DFT results

## Al2Te2S3 in C2/m
MACE-MPA-0+D3(BJ) (machine-learned potential) results
lowest optical phonon at the zone centre (negative if imaginary): -35.73 cm⁻¹

## BaNdPt4 in F-43m, cubic
MACE-MPA-0 (machine-learned potential) results
lowest optical phonon at the zone centre (negative if imaginary): 77.04 cm⁻¹

## La2Ir3CuGa4 in P-4m2, tetragonal
PET-OMat-S (machine-learned potential) results
lowest optical phonon at the zone centre (negative if imaginary): 16.66 cm⁻¹

## V4Mo3 in R-3m, rhombohedral
MACE-MPA-0 (machine-learned potential) results
lowest optical phonon at the zone centre (negative if imaginary): 168.4 cm⁻¹

## Zr5Zn4Al in P4/mmm, tetragonal
PET-MAD-S 1.6 (machine-learned potential) results
lowest optical phonon at the zone centre (negative if imaginary): 55.76 cm⁻¹

## Ti3Cu5Al2 in P4/mmm
EAM (force field) results
lowest optical phonon at the zone centre (negative if imaginary): 56.16 cm⁻¹

## elemental silicon in C2/m, monoclinic
GFN1-xTB (tight binding) results
lowest optical phonon at the zone centre (negative if imaginary): 88.60 cm⁻¹

## Ga4AlAs5 in I-4, +1.5% biaxial strain in the (001) plane
LDA results
lowest optical phonon at the zone centre (negative if imaginary): 89.92 cm⁻¹